We ran r2SCAN on HSE06 geometries on Be(Si) in alpha-quartz O2Si (charge -1, spin 1/2, about C1 symmetry, nucleus: Si with 4 O at 1.61 Å, 4.25 Å from the atom with the most spin) (remark: the isotropic part lacks core polarization) and found that its ²⁹Si Fermi contact term is -2.46 MHz and its anisotropic ²⁹Si hyperfine constant b (A∥ = a + 2b) is -0.40 MHz.